Task: estimate the GFN1-xTB (tight binding) result for ordered Sn₀.₂₅Si₀.₇₅ (space group R3m).
Answer: lowest optical-branch frequency at the BZ center (negative for an imaginary mode) 57.98 1/cm

Task: estimate the DFT-PBEsol result for TlGaSSe (space group R3m).
Answer: a-axis lattice constant 3.711 angstrom, c lattice constant 22.28 angstrom, calculated density 7.220 g/cm³ and mean nearest-neighbour distance 2.678 angstrom